Relaxed structures from a DFT study of these cases:
- the reaction Al(OH)* + F* + H2O(g) → Al(OH)2* + HF(g) at a top Al atom (originally bonded to 5 F) on α-AlF3(01-12) at its fivefold site
- the reaction Al(OH)2* + F* → Al vacancy + AlF(OH)2(g) at a top Al atom (originally bonded to 5 F) on α-AlF3(01-12) at its fivefold site
- the reaction Al* + 3 F* → Al vacancy + AlF3(g) at a top Al atom (originally bonded to 5 F) on α-AlF3(01-12) at its fivefold site
- the reaction Al* + 3 F* + 2 H2O(g) → Al vacancy + AlF(OH)2(g) + 2 HF(g) at a top Al atom (originally bonded to 5 F) on α-AlF3(01-12) at its fivefold site
- the vacancy left by removing a top Al atom (originally bonded to 5 F) and 3 F on α-AlF3(01-12) at its fivefold site
- the etch reaction AlF3(s) + 2 H2O(g) → AlF(OH)2(g) + 2 HF(g) of bulk AlF3 (R-3c)
- a top Al atom (originally bonded to 5 F) carrying 1 OH (the surface has 1 F fewer) on α-AlF3(01-12) at its fivefold site
- a top Al atom (originally bonded to 5 F) carrying 2 OH (the surface has 2 F fewer) on α-AlF3(01-12) at its fivefold site

They can include metastable forms and reference structures, such as a clean host or a free molecule. Learned potentials proposed many of the starting structures, and made any amorphous part.

A slab (Al48F142H2O2), relaxed in r2SCAN+rVV10 with the first 56 atoms held:
194
Lattice="13.872 0 0 0.5614 13.8607 0 0 0 30" pbc="T T F"
F 6.68 0.451 6
F 13.616 0.451 6.001
F 3.353 3.916 6
F 10.285 3.914 6.001
F 6.958 7.379 6.001
F 13.898 7.383 6
F 3.633 10.847 6
F 10.57 10.849 6
F 1.965 0.369 7.363
F 8.901 0.369 7.363
F 3.991 1.794 7.396
F 10.927 1.794 7.397
F 5.574 3.834 7.363
F 12.509 3.834 7.362
F 0.663 5.26 7.395
F 7.6 5.259 7.396
F 2.246 7.3 7.363
F 9.181 7.299 7.362
F 4.272 8.725 7.396
F 11.207 8.725 7.395
F 5.854 10.765 7.363
F 12.791 10.765 7.363
F 0.944 12.19 7.396
F 7.88 12.19 7.396
Al 0.153 0.141 7.579
Al 7.089 0.141 7.579
Al 3.762 3.606 7.579
Al 10.697 3.606 7.58
Al 0.434 7.072 7.579
Al 7.37 7.071 7.579
Al 4.042 10.536 7.579
Al 10.978 10.537 7.579
Al 3.605 0.18 7.966
Al 10.541 0.18 7.967
Al 0.277 3.646 7.966
Al 7.214 3.645 7.967
Al 3.886 7.111 7.966
Al 10.822 7.111 7.965
Al 0.559 10.576 7.966
Al 7.494 10.576 7.966
F 6.93 1.913 8.076
F 13.866 1.913 8.076
F 2.002 3.298 8.083
F 8.938 3.297 8.086
F 3.603 5.378 8.076
F 10.539 5.378 8.075
F 5.611 6.763 8.085
F 12.546 6.763 8.082
F 7.211 8.843 8.075
F 14.147 8.843 8.077
F 2.283 10.227 8.084
F 9.219 10.228 8.083
F 3.883 12.308 8.076
F 10.819 12.308 8.077
F 5.891 13.693 8.084
F 12.827 13.693 8.084
F 4.142 3.34 9.425
F 11.074 3.343 9.431
F 0.813 6.807 9.424
F 7.75 6.803 9.424
F 4.42 10.27 9.423
F 11.354 10.265 9.424
F 1.093 13.735 9.422
F 8.029 13.732 9.42
F 3.286 0.604 9.614
F 10.219 0.611 9.609
F 6.909 4.062 9.622
F 13.842 4.07 9.616
F 3.577 7.533 9.616
F 10.516 7.533 9.617
F 7.185 10.994 9.617
F 14.118 10.999 9.616
F 5.453 0.591 10.863
F 12.391 0.597 10.863
F 0.667 2.017 10.883
F 7.607 2.011 10.889
F 2.136 4.064 10.881
F 9.068 4.058 10.886
F 4.282 5.48 10.884
F 11.217 5.48 10.886
F 5.742 7.525 10.879
F 12.679 7.53 10.882
F 7.885 8.942 10.89
F 0.951 8.95 10.885
F 2.41 10.995 10.882
F 9.346 10.987 10.885
F 4.552 12.41 10.88
F 11.487 12.408 10.862
Al 0.269 0.28 11.139
Al 7.204 0.274 11.133
Al 3.888 3.741 11.144
Al 0.558 7.209 11.143
Al 7.494 7.2 11.141
Al 4.162 10.671 11.14
Al 11.098 10.67 11.142
Al 10.819 3.742 11.156
Al 3.74 0.28 11.347
Al 10.677 0.277 11.33
Al 0.42 3.747 11.353
Al 7.36 3.739 11.369
Al 4.029 7.208 11.352
Al 10.967 7.207 11.357
Al 0.696 10.679 11.353
Al 7.633 10.67 11.355
F 3.497 2.042 11.613
F 10.433 2.036 11.615
F 5.605 3.415 11.616
F 12.538 3.423 11.615
F 7.108 5.503 11.621
F 14.043 5.511 11.616
F 2.275 6.887 11.611
F 9.212 6.884 11.612
F 3.777 8.972 11.613
F 10.715 8.972 11.621
F 5.879 10.351 11.613
F 12.814 10.356 11.614
F 7.384 12.435 11.614
F 14.315 12.442 11.611
F 2.546 13.819 11.611
F 9.485 13.812 11.603
F 6.872 0.738 12.863
F 13.822 0.74 12.878
F 3.596 4.204 12.882
F 10.498 4.219 12.888
F 7.182 7.652 12.879
F 14.132 7.68 12.879
F 3.859 11.133 12.877
F 10.795 11.15 12.88
F 11.652 13.826 13.037
F 4.125 0.003 13.062
F 0.83 3.47 13.064
F 7.756 3.473 13.093
F 4.418 6.941 13.07
F 11.37 6.929 13.074
F 1.08 10.42 13.074
F 8.021 10.397 13.077
F 9.042 0.621 14.312
F 11.279 2.124 14.283
F 2.109 0.631 14.41
F 4.262 2.134 14.41
F 5.753 4.069 14.446
F 12.683 4.098 14.371
F 0.94 5.621 14.408
F 2.413 7.565 14.435
F 9.339 7.601 14.374
F 4.55 9.072 14.416
F 11.486 9.09 14.407
F 6.009 11.024 14.43
F 12.94 11.05 14.442
F 8.154 12.527 14.415
F 1.201 12.552 14.423
Al 0.364 0.427 14.529
Al 7.295 0.395 14.501
Al 4.006 3.875 14.533
Al 10.923 3.881 14.541
F 7.922 5.596 14.49
Al 7.612 7.338 14.523
Al 0.67 7.36 14.529
Al 4.266 10.808 14.527
Al 11.2 10.828 14.531
Al 10.818 0.426 14.824
Al 3.873 0.393 14.906
Al 0.555 3.875 14.899
Al 4.181 7.323 14.917
Al 11.111 7.326 14.906
Al 0.838 10.805 14.922
Al 7.771 10.781 14.922
Al 7.544 3.831 14.97
F 5.668 0.063 15.078
F 12.601 0.112 15.124
F 0.254 2.068 15.135
F 2.365 3.571 15.095
F 3.88 5.525 15.13
F 5.981 7.013 15.087
F 12.923 7.074 15.118
F 0.551 9.011 15.13
F 7.47 8.984 15.139
F 2.638 10.494 15.097
F 9.578 10.505 15.109
F 4.129 12.455 15.123
F 11.07 12.496 15.136
F 7.172 2.008 15.169
O 9.34 3.402 15.274
O 10.794 5.533 15.262
H 9.421 2.62 15.851
H 10.369 5.533 16.13
F 10.396 1.011 16.352
F 3.581 0.807 16.488
F 7.158 4.249 16.541
F 0.253 4.284 16.483
F 3.903 7.742 16.5
F 10.76 7.793 16.48
F 0.553 11.222 16.506
F 7.487 11.209 16.503

A slab (Al48F142H2O2), relaxed in r2SCAN+rVV10 with the first 56 atoms held:
194
Lattice="13.872 0 0 0.5614 13.8607 0 0 0 30" pbc="T T F"
F 6.68 0.451 6
F 13.616 0.451 6.001
F 3.353 3.916 6
F 10.285 3.914 6.001
F 6.958 7.379 6.001
F 13.898 7.383 6
F 3.633 10.847 6
F 10.57 10.849 6
F 1.965 0.369 7.363
F 8.901 0.369 7.363
F 3.991 1.794 7.396
F 10.927 1.794 7.397
F 5.574 3.834 7.363
F 12.509 3.834 7.362
F 0.663 5.26 7.395
F 7.6 5.259 7.396
F 2.246 7.3 7.363
F 9.181 7.299 7.362
F 4.272 8.725 7.396
F 11.207 8.725 7.395
F 5.854 10.765 7.363
F 12.791 10.765 7.363
F 0.944 12.19 7.396
F 7.88 12.19 7.396
Al 0.153 0.141 7.579
Al 7.089 0.141 7.579
Al 3.762 3.606 7.579
Al 10.697 3.606 7.58
Al 0.434 7.072 7.579
Al 7.37 7.071 7.579
Al 4.042 10.536 7.579
Al 10.978 10.537 7.579
Al 3.605 0.18 7.966
Al 10.541 0.18 7.967
Al 0.277 3.646 7.966
Al 7.214 3.645 7.967
Al 3.886 7.111 7.966
Al 10.822 7.111 7.965
Al 0.559 10.576 7.966
Al 7.494 10.576 7.966
F 6.93 1.913 8.076
F 13.866 1.913 8.076
F 2.002 3.298 8.083
F 8.938 3.297 8.086
F 3.603 5.378 8.076
F 10.539 5.378 8.075
F 5.611 6.763 8.085
F 12.546 6.763 8.082
F 7.211 8.843 8.075
F 14.147 8.843 8.077
F 2.283 10.227 8.084
F 9.219 10.228 8.083
F 3.883 12.308 8.076
F 10.819 12.308 8.077
F 5.891 13.693 8.084
F 12.827 13.693 8.084
F 4.131 3.338 9.429
F 11.073 3.346 9.427
F 0.814 6.805 9.423
F 7.747 6.805 9.425
F 4.418 10.266 9.424
F 11.356 10.268 9.42
F 1.094 13.741 9.429
F 8.033 13.732 9.417
F 3.288 0.603 9.614
F 10.222 0.614 9.606
F 6.917 4.061 9.623
F 13.859 4.056 9.626
F 3.573 7.532 9.615
F 10.503 7.542 9.609
F 7.182 10.993 9.617
F 14.121 10.997 9.618
F 11.491 12.411 10.848
F 5.459 0.59 10.853
F 12.399 0.602 10.873
F 0.675 2.016 10.92
F 7.618 2.014 10.891
F 2.127 4.05 10.942
F 9.074 4.072 10.896
F 4.275 5.475 10.875
F 11.215 5.488 10.88
F 5.737 7.521 10.879
F 12.677 7.537 10.861
F 0.948 8.947 10.896
F 7.881 8.942 10.893
F 2.408 10.989 10.886
F 9.343 10.995 10.882
F 4.555 12.403 10.874
Al 7.209 0.274 11.13
Al 3.893 3.734 11.149
Al 0.551 7.205 11.14
Al 7.489 7.2 11.145
Al 4.161 10.666 11.141
Al 11.097 10.679 11.136
Al 0.276 0.277 11.151
Al 10.819 3.745 11.151
Al 3.749 0.271 11.344
Al 10.679 0.28 11.323
Al 10.961 7.22 11.335
Al 0.407 3.743 11.385
Al 7.368 3.74 11.375
Al 4.024 7.202 11.351
Al 0.695 10.676 11.358
Al 7.632 10.671 11.355
F 3.508 2.033 11.619
F 10.423 2.037 11.601
F 5.615 3.409 11.614
F 12.529 3.414 11.604
F 7.106 5.503 11.624
F 14.031 5.508 11.618
F 2.269 6.881 11.608
F 9.209 6.888 11.607
F 3.775 8.967 11.614
F 10.706 8.985 11.603
F 5.878 10.348 11.614
F 12.812 10.359 11.615
F 7.382 12.435 11.613
F 14.318 12.44 11.62
F 2.555 13.81 11.612
F 9.488 13.807 11.598
F 6.877 0.74 12.858
F 13.84 0.731 12.899
F 3.622 4.205 12.878
F 10.563 4.215 12.893
F 7.168 7.647 12.884
F 14.117 7.657 12.881
F 3.856 11.128 12.879
F 10.795 11.163 12.876
F 11.378 6.988 13.041
F 11.657 13.807 13.021
F 0.672 3.479 13.143
F 7.792 3.489 13.096
F 4.409 6.928 13.069
F 1.074 10.414 13.083
F 8.023 10.392 13.076
F 4.718 13.843 13.052
F 11.276 2.128 14.178
F 9.054 0.622 14.304
F 9.322 7.648 14.328
F 2.143 0.608 14.365
F 4.332 2.118 14.387
F 5.785 4.09 14.406
F 2.395 7.541 14.422
F 4.539 9.06 14.411
F 11.487 9.114 14.407
F 6.008 11.011 14.425
F 12.943 11.062 14.446
F 8.164 12.526 14.394
Al 0.398 0.409 14.545
Al 7.308 0.395 14.493
Al 4.052 3.859 14.519
F 0.922 5.595 14.459
F 7.928 5.613 14.526
Al 0.649 7.328 14.531
Al 7.598 7.347 14.534
Al 4.263 10.796 14.528
Al 11.201 10.855 14.53
F 1.216 12.535 14.465
Al 10.918 3.866 14.564
Al 10.837 0.451 14.794
Al 3.898 0.384 14.89
Al 4.163 7.306 14.914
Al 11.062 7.366 14.86
Al 0.834 10.78 14.934
Al 7.772 10.788 14.917
F 2.413 3.5 15.021
Al 0.61 3.822 15.027
Al 7.555 3.841 14.982
O 12.623 4.106 15.047
F 10.669 5.607 15.007
F 5.689 0.051 15.083
F 12.612 0.127 15.101
F 7.192 2.011 15.149
F 3.885 5.501 15.131
F 5.967 7.018 15.091
F 12.875 7.025 15.101
F 0.522 8.98 15.127
F 2.634 10.476 15.102
F 9.582 10.519 15.109
F 4.139 12.444 15.126
F 11.077 12.52 15.137
F 0.343 2.012 15.242
F 7.465 8.991 15.155
O 9.354 3.437 15.308
H 12.641 4.721 15.798
H 9.441 2.67 15.905
F 10.441 1.073 16.315
F 3.587 0.819 16.463
F 7.098 4.2 16.545
F 3.872 7.732 16.493
F 10.763 7.756 16.451
F 0.546 11.173 16.522
F 7.491 11.232 16.493
F 0.645 4.315 16.634

A slab (Al48F142H2O2), relaxed in r2SCAN+rVV10 with the first 56 atoms held:
194
Lattice="13.872 0 0 0.5614 13.8607 0 0 0 30" pbc="T T F"
F 6.68 0.451 6
F 13.616 0.451 6.001
F 3.353 3.916 6
F 10.285 3.914 6.001
F 6.958 7.379 6.001
F 13.898 7.383 6
F 3.633 10.847 6
F 10.57 10.849 6
F 1.965 0.369 7.363
F 8.901 0.369 7.363
F 3.991 1.794 7.396
F 10.927 1.794 7.397
F 5.574 3.834 7.363
F 12.509 3.834 7.362
F 0.663 5.26 7.395
F 7.6 5.259 7.396
F 2.246 7.3 7.363
F 9.181 7.299 7.362
F 4.272 8.725 7.396
F 11.207 8.725 7.395
F 5.854 10.765 7.363
F 12.791 10.765 7.363
F 0.944 12.19 7.396
F 7.88 12.19 7.396
Al 0.153 0.141 7.579
Al 7.089 0.141 7.579
Al 3.762 3.606 7.579
Al 10.697 3.606 7.58
Al 0.434 7.072 7.579
Al 7.37 7.071 7.579
Al 4.042 10.536 7.579
Al 10.978 10.537 7.579
Al 3.605 0.18 7.966
Al 10.541 0.18 7.967
Al 0.277 3.646 7.966
Al 7.214 3.645 7.967
Al 3.886 7.111 7.966
Al 10.822 7.111 7.965
Al 0.559 10.576 7.966
Al 7.494 10.576 7.966
F 6.93 1.913 8.076
F 13.866 1.913 8.076
F 2.002 3.298 8.083
F 8.938 3.297 8.086
F 3.603 5.378 8.076
F 10.539 5.378 8.075
F 5.611 6.763 8.085
F 12.546 6.763 8.082
F 7.211 8.843 8.075
F 14.147 8.843 8.077
F 2.283 10.227 8.084
F 9.219 10.228 8.083
F 3.883 12.308 8.076
F 10.819 12.308 8.077
F 5.891 13.693 8.084
F 12.827 13.693 8.084
F 4.14 3.339 9.426
F 11.081 3.345 9.429
F 0.816 6.805 9.422
F 7.749 6.804 9.425
F 4.419 10.27 9.425
F 11.356 10.264 9.42
F 1.093 13.739 9.427
F 8.028 13.733 9.419
F 3.283 0.6 9.616
F 10.222 0.612 9.608
F 6.906 4.06 9.621
F 13.837 4.061 9.62
F 3.58 7.533 9.617
F 10.512 7.539 9.612
F 7.183 10.992 9.617
F 14.121 11.003 9.616
F 11.489 12.406 10.842
F 5.451 0.592 10.863
F 12.394 0.602 10.873
F 0.662 2.017 10.902
F 7.609 2.012 10.888
F 2.135 4.063 10.885
F 9.066 4.063 10.87
F 4.283 5.479 10.883
F 11.228 5.487 10.872
F 5.744 7.526 10.885
F 12.683 7.54 10.867
F 7.886 8.941 10.892
F 0.955 8.951 10.882
F 2.41 10.997 10.884
F 9.345 10.992 10.881
F 4.55 12.411 10.883
Al 0.27 0.277 11.145
Al 7.203 0.274 11.133
Al 3.891 3.74 11.146
Al 10.81 3.754 11.149
Al 0.559 7.212 11.14
Al 7.497 7.199 11.146
Al 4.162 10.67 11.143
Al 11.098 10.673 11.137
Al 10.672 0.268 11.328
Al 10.97 7.216 11.345
Al 3.74 0.279 11.351
Al 7.362 3.739 11.371
Al 0.423 3.754 11.356
Al 4.031 7.208 11.353
Al 0.697 10.678 11.353
Al 7.634 10.67 11.355
F 3.497 2.041 11.613
F 10.436 2.038 11.602
F 5.608 3.413 11.618
F 12.534 3.418 11.636
F 7.109 5.502 11.62
F 14.038 5.513 11.612
F 2.276 6.884 11.608
F 9.218 6.881 11.606
F 3.776 8.972 11.614
F 10.71 8.98 11.609
F 5.879 10.35 11.612
F 12.816 10.356 11.61
F 7.381 12.434 11.611
F 14.316 12.443 11.618
F 2.543 13.824 11.623
F 9.484 13.809 11.598
F 6.874 0.737 12.859
F 13.815 0.744 12.902
F 3.593 4.201 12.881
F 10.496 4.252 12.871
F 7.194 7.645 12.887
F 14.133 7.673 12.878
F 3.86 11.133 12.881
F 10.798 11.155 12.874
F 11.666 13.788 13.02
F 4.123 0.003 13.068
F 0.807 3.484 13.075
F 7.779 3.483 13.089
F 4.419 6.936 13.071
F 11.384 6.972 13.053
F 1.085 10.407 13.071
F 8.024 10.393 13.074
H 12.069 2.08 13.614
O 11.337 2.132 14.237
F 9.051 0.609 14.3
F 2.121 0.633 14.442
F 4.28 2.132 14.411
F 5.764 4.078 14.408
F 12.696 4.183 14.433
F 0.967 5.625 14.437
F 2.413 7.576 14.423
F 9.35 7.592 14.367
F 4.556 9.07 14.411
F 11.495 9.107 14.414
F 6.014 11.019 14.428
F 12.951 11.061 14.424
F 1.231 12.539 14.403
F 8.158 12.524 14.4
Al 7.311 0.394 14.495
Al 4.024 3.875 14.53
Al 10.925 3.883 14.528
F 7.927 5.598 14.509
Al 7.618 7.336 14.538
Al 0.669 7.359 14.531
Al 4.271 10.805 14.53
Al 11.208 10.847 14.528
Al 0.384 0.406 14.556
Al 10.827 0.449 14.832
Al 3.895 0.392 14.917
Al 0.576 3.886 14.928
Al 4.18 7.323 14.915
Al 11.108 7.348 14.894
Al 0.843 10.799 14.915
Al 7.779 10.784 14.919
Al 7.553 3.837 14.976
F 5.686 0.063 15.075
F 12.628 0.074 15.144
F 7.196 2.012 15.146
F 0.248 2.071 15.115
F 2.379 3.559 15.087
F 3.886 5.522 15.13
F 10.79 5.568 15.072
F 5.982 7.021 15.092
F 12.912 7.045 15.101
F 0.537 9.006 15.131
F 7.488 8.985 15.145
F 2.641 10.484 15.097
F 9.586 10.514 15.102
F 4.14 12.451 15.134
F 11.081 12.506 15.14
O 9.359 3.455 15.294
H 9.449 2.705 15.911
F 10.381 1.024 16.356
F 3.619 0.81 16.5
F 7.095 4.203 16.536
F 0.307 4.265 16.521
F 3.89 7.744 16.496
F 10.791 7.766 16.472
F 0.558 11.232 16.493
F 7.494 11.218 16.497

A slab (Al48F142H2O2), relaxed in r2SCAN+rVV10 with the first 56 atoms held:
194
Lattice="13.872 0 0 0.5614 13.8607 0 0 0 30" pbc="T T F"
F 6.68 0.451 6
F 13.616 0.451 6.001
F 3.353 3.916 6
F 10.285 3.914 6.001
F 6.958 7.379 6.001
F 13.898 7.383 6
F 3.633 10.847 6
F 10.57 10.849 6
F 1.965 0.369 7.363
F 8.901 0.369 7.363
F 3.991 1.794 7.396
F 10.927 1.794 7.397
F 5.574 3.834 7.363
F 12.509 3.834 7.362
F 0.663 5.26 7.395
F 7.6 5.259 7.396
F 2.246 7.3 7.363
F 9.181 7.299 7.362
F 4.272 8.725 7.396
F 11.207 8.725 7.395
F 5.854 10.765 7.363
F 12.791 10.765 7.363
F 0.944 12.19 7.396
F 7.88 12.19 7.396
Al 0.153 0.141 7.579
Al 7.089 0.141 7.579
Al 3.762 3.606 7.579
Al 10.697 3.606 7.58
Al 0.434 7.072 7.579
Al 7.37 7.071 7.579
Al 4.042 10.536 7.579
Al 10.978 10.537 7.579
Al 3.605 0.18 7.966
Al 10.541 0.18 7.967
Al 0.277 3.646 7.966
Al 7.214 3.645 7.967
Al 3.886 7.111 7.966
Al 10.822 7.111 7.965
Al 0.559 10.576 7.966
Al 7.494 10.576 7.966
F 6.93 1.913 8.076
F 13.866 1.913 8.076
F 2.002 3.298 8.083
F 8.938 3.297 8.086
F 3.603 5.378 8.076
F 10.539 5.378 8.075
F 5.611 6.763 8.085
F 12.546 6.763 8.082
F 7.211 8.843 8.075
F 14.147 8.843 8.077
F 2.283 10.227 8.084
F 9.219 10.228 8.083
F 3.883 12.308 8.076
F 10.819 12.308 8.077
F 5.891 13.693 8.084
F 12.827 13.693 8.084
F 4.146 3.342 9.432
F 11.046 3.363 9.445
F 0.814 6.81 9.425
F 7.744 6.811 9.428
F 4.419 10.27 9.426
F 11.356 10.27 9.42
F 1.104 13.716 9.411
F 8.028 13.737 9.425
F 3.296 0.601 9.618
F 10.216 0.607 9.606
F 6.911 4.058 9.627
F 13.847 4.089 9.598
F 3.574 7.53 9.618
F 10.515 7.524 9.618
F 7.18 10.998 9.617
F 14.118 10.984 9.62
F 12.402 0.588 10.845
F 0.696 2 10.842
F 5.459 0.596 10.881
F 7.61 2.019 10.903
F 2.142 4.058 10.861
F 9.06 4.07 10.916
F 4.279 5.479 10.904
F 11.219 5.481 10.942
F 5.734 7.529 10.883
F 12.68 7.529 10.884
F 0.937 8.933 10.922
F 7.878 8.951 10.898
F 2.405 10.981 10.886
F 9.341 11.005 10.877
F 4.554 12.41 10.887
F 11.495 12.411 10.851
Al 0.278 0.27 11.116
Al 7.215 0.281 11.14
Al 0.551 7.189 11.148
Al 7.487 7.207 11.148
Al 4.161 10.671 11.141
Al 11.092 10.682 11.135
Al 3.887 3.739 11.157
Al 10.811 3.739 11.207
Al 10.684 0.279 11.322
Al 0.419 3.728 11.308
Al 3.748 0.28 11.356
Al 7.359 3.749 11.386
Al 4.024 7.208 11.355
Al 10.959 7.218 11.356
Al 0.69 10.668 11.356
Al 7.632 10.681 11.356
F 12.55 3.347 11.523
F 3.497 2.04 11.623
F 10.419 2.018 11.609
F 5.601 3.422 11.634
F 7.096 5.513 11.627
F 14.058 5.486 11.599
F 2.271 6.883 11.614
F 9.202 6.899 11.616
F 3.776 8.972 11.619
F 10.699 8.993 11.596
F 5.878 10.356 11.619
F 12.806 10.361 11.62
F 7.38 12.444 11.621
F 14.323 12.435 11.61
F 2.553 13.811 11.613
F 9.492 13.801 11.607
F 13.839 0.748 12.85
F 6.901 0.756 12.874
F 10.49 4.142 12.937
F 3.565 4.198 12.908
F 14.118 7.582 12.918
F 7.154 7.665 12.886
F 3.849 11.139 12.879
F 10.787 11.182 12.874
F 0.896 3.45 13.015
F 11.684 13.829 13.026
F 4.133 0.011 13.08
F 7.732 3.495 13.123
F 4.398 6.938 13.082
F 11.37 7.039 13.063
F 1.067 10.381 13.077
F 8.033 10.416 13.08
F 12.74 4.419 13.737
F 11.431 2.143 14.222
F 9.094 0.647 14.326
F 9.308 7.621 14.349
F 1.209 12.52 14.341
F 2.12 0.57 14.447
F 2.358 7.499 14.418
F 4.519 9.067 14.417
F 11.449 9.152 14.417
F 6.01 11.012 14.4
F 12.94 11.064 14.446
F 8.155 12.561 14.426
Al 0.387 0.387 14.483
Al 7.338 0.434 14.51
F 4.127 2.143 14.46
F 7.892 5.621 14.49
Al 7.581 7.354 14.534
Al 4.268 10.806 14.522
Al 11.191 10.89 14.53
Al 3.921 3.882 14.579
Al 11.175 3.931 14.626
F 5.689 4.024 14.551
Al 0.616 7.367 14.589
Al 0.286 3.853 14.721
Al 10.876 0.491 14.797
F 0.809 5.607 14.826
Al 3.888 0.384 14.935
Al 4.145 7.32 14.915
Al 11.052 7.401 14.891
Al 0.838 10.81 14.909
Al 7.767 10.805 14.918
Al 7.641 3.855 14.986
F 10.831 5.636 15.034
F 5.693 0.139 15.083
F 12.653 0.094 15.12
F 0.298 2.055 15.056
F 5.947 7.038 15.109
F 7.465 9.004 15.149
F 2.637 10.506 15.095
F 9.572 10.568 15.126
F 4.172 12.443 15.147
F 11.095 12.55 15.14
F 7.268 2.035 15.199
F 2.2 3.654 15.154
F 3.83 5.534 15.161
F 12.852 7.159 15.158
F 0.558 9.022 15.165
O 9.485 3.495 15.268
H 9.547 2.793 15.937
O 12.675 3.864 15.899
F 10.539 1.084 16.344
F 3.594 0.767 16.53
F 3.822 7.751 16.49
F 10.699 7.819 16.468
F 7.45 11.235 16.493
F 0.578 11.275 16.486
F 7.246 4.243 16.561
H 12.638 3.376 16.725
